{"compound": "SrTiGa4", "space_group": "P6/mmm", "method": "PET-OMat-S (machine-learned potential)", "B0 [GPa]": 57}
{"compound": "Mg4CdCuO6", "space_group": "P2/m", "method": "PET-OMat-S (machine-learned potential)", "shear modulus (VRH average) [GPa]": 74.82, "Hill-averaged Young's modulus [GPa]": 189.5}
{"compound": "NbWSrKO6", "space_group": "F-43m, no. 216", "method": "r²SCAN", "lattice parameter along the a axis [angstrom]": 7.977, "D_calc [g/cm^3]": 6.535, "mean nearest-neighbour distance [angstrom]": 2.145}
{"compound": "Ta3MnLi2O8", "space_group": "R3m, no. 160", "system": "+2% [0001] uniaxial strain", "method": "rSCAN", "net magnetic moment μ [Bohr magnetons per atom]": 0.3}